zinc-blende InAs (F-43m), neutral arsenic vacancy, 32-atom cell by PBEsol → calculated ε(lowest unoccupied) − ε(highest occupied) 0.000 eV